First-principles data

Compound  Space group  Method  E$_{f}$ [eV/atom]
Ca$_{2}$(O$_{2}$)(OH)$_{2}$  #12  r²SCAN  -2.06